DFT results

When the reaction Rh(cyclo[CCHCHCHCH])(CH2CHCHCH2)* → Rh(CH2CHCHCH2)* + cyclo[CCHCHCHCH]* on Rh(100) is calculated with optB88-vdW//rev-vdW-DF2 (remark: the same calculation in rev-vdW-DF2 missed its lab check; an adsorbate's ring lies on the surface, and has nearly left its metal), the activation energy (Ea) relative to the adsorbed reactant state is 0.83 eV.

When the reaction O2* → 2 O* on Ir(100) is calculated with r2SCAN+rVV10//rev-vdW-DF2 (remark: the same calculation in rev-vdW-DF2 missed its lab check; it probably has a faster way to split), the activation energy (Ea) relative to the adsorbed reactant state is 0.14 eV and the Ea,app (from the gas-phase reactant) is -1.80 eV.

We ran RPBE//rev-vdW-DF2 on the reaction Zr(N(CH3)2)3(Cp)* → Zr(N(CH3)2)3* + (Cp)* on Al-terminated D023-ZrAl3(110) (remark: only an estimate, as no saddle converged; the reactant is unbound in this method, so this means little) and found that its activation energy (Ea) relative to the adsorbed reactant state is 1.11 eV.

We ran rev-vdW-DF2 on the reaction SiH3Cl* → SiH2Cl* + H* on Si-terminated NbSi2(10-12) precovered with 6.5 Br per nm² (1.53 nm² cell) (remark: this method missed its lab check on clean surfaces' barriers; the surface itself rearranges; the layer rearranges into a higher form than its reference, and a lower one may exist; getting through the layer probably has a higher barrier) and found that its activation energy (Ea) relative to the adsorbed reactant state is 0.71 eV, its reverse reaction barrier with respect to separately adsorbed products is 0.69 eV and its Ea,app (from the gas-phase reactant) is 0.42 eV.

When the reaction Co(tmeda)Cl2* → Co(tmeda)Cl* + Cl* on Co/Si-terminated CoSi(100) precovered with 10.2 H per nm² (1.56 nm² cell, tmeda: tetramethylethylenediamine) is calculated with optB88-vdW//rev-vdW-DF2 (remark: the same calculation in rev-vdW-DF2 missed its lab check on clean surfaces' barriers), the activation energy (Ea) relative to the adsorbed reactant state is 0.03 eV and the Ea,app (from the gas-phase reactant) is -1.33 eV.

We ran rev-vdW-DF2 on the loss of one H atom from adsorbed CH3NC(CH3)NCH to the Al/Ru-terminated RuAl(110) surface, leaving CH2NC(CH3)NCH* and H* (remark: this method missed its lab check) and found that its activation energy (Ea) relative to the adsorbed reactant state is 0.68 eV.

When the loss of one H atom from adsorbed CH3C(CH)N to the Co/Si-terminated CoSi2(110) surface, leaving CH2C(CH)N* and H* is calculated with RPBE//rev-vdW-DF2, the activation energy (Ea) relative to the adsorbed reactant state is 1.11 eV.

When the elementary step CH2CCHCCH* + * → CH2CCHCC* + H* on NiAl(100) with Al termination is calculated with rev-vdW-DF2 (remark: this method missed its lab check), the activation energy (Ea) relative to the adsorbed reactant state is 1.34 eV and the Ea,app (from the gas-phase reactant) is -3.21 eV.